First-principles data

formula  space group  system  theory  result
AsP  P2₁/m, monoclinic  Ge_As, 1-in-16 replacement  HSE06+D3(BJ)  mean density of states in a window of roughly ±0.4 eV centred on E_F 0.070 states/eV per atom
Hf₆CoSe₂  P31m, trigonal  Br_Se, 1-in-6 replacement  rev-vdW-DF2  mean density of states in a window of roughly ±0.4 eV centred on E_F 0.650 states/eV per atom
BaPt4In  F-43m  Eu substituting for Ba, 1 in 4  PBEsol+U  mean density of states in a window of roughly ±0.4 eV centred on E_F 0.447 states/eV per atom; spin polarization near the Fermi level 15.92 %; net spin magnetic moment per cell 6.853 μ_B; maximum spin magnetic moment on a single atom 6.661 μ_B
La₃Co₂Sn₇  P2/m, monoclinic  -  LDA  mean density of states in a window of roughly ±0.4 eV centred on E_F 0.638 states/eV per atom
ordered Hf₀.₃₇₅Zr₀.₆₂₅N  R-3m, rhombohedral  -  r²SCAN+SOC  mean density of states in a window of roughly ±0.4 eV centred on E_F 0.313 states/eV per atom
ordered Ta₀.₅Nb₀.₅CoCu  Cm, monoclinic  neutral V_Cu (next to 1 Co and 5 Cu), 36 atoms per supercell  r²SCAN+rVV10  mean density of states in a window of roughly ±0.4 eV centred on E_F 1.104 states/eV per atom
D024 TiPd₃  -  Au_Pd (site 1 of 2), x_Au = 8.33%  WC  mean density of states in a window of roughly ±0.4 eV centred on E_F 0.675 states/eV per atom
MgPt₅Ag₂  C2/m, monoclinic  neutral V_Mg, 32 atoms per supercell  PBEsol  mean density of states in a window of roughly ±0.4 eV centred on E_F 0.667 states/eV per atom
Pd₂Ge  P31m, trigonal  Pb_Ge (site 1 of 2), 1-in-9 replacement  PBEsol  mean density of states in a window of roughly ±0.4 eV centred on E_F 0.251 states/eV per atom
AlB2-type ZrB2  P6/mmm  Ag substituting for Zr, 1 in 8  PBEsol  mean density of states in a window of roughly ±0.4 eV centred on E_F 0.163 states/eV per atom
Y₈Ru  P-62m, hexagonal  neutral V_Y (14-fold site), 27 atoms per supercell  HSE06  mean density of states in a window of roughly ±0.4 eV centred on E_F 0.961 states/eV per atom
ordered BaMg₂In₀.₅Ga₁.₅  P-4m2, tetragonal  Zn_Mg (site 2 of 3), 1-in-16 replacement  HSE06  mean density of states in a window of roughly ±0.4 eV centred on E_F 0.504 states/eV per atom
ordered Ru₃Al₂Si₀.₅Ge₀.₅  C2/m, monoclinic  -  WC  mean density of states in a window of roughly ±0.4 eV centred on E_F 0.569 states/eV per atom
URuGa₅  P4/mmm, tetragonal  neutral Ru_Ga (11-fold site), 28 atoms per supercell  PBEsol  mean density of states in a window of roughly ±0.4 eV centred on E_F 0.916 states/eV per atom; net spin magnetic moment per cell 0.002 μ_B; maximum spin magnetic moment on a single atom 1.621 μ_B
Ta2CN  P-6m2  -  LDA  mean density of states in a window of roughly ±0.4 eV centred on E_F 0.500 states/eV per atom
Ti₂InS  R3m, rhombohedral  -  BLYP  mean density of states in a window of roughly ±0.4 eV centred on E_F 0.794 states/eV per atom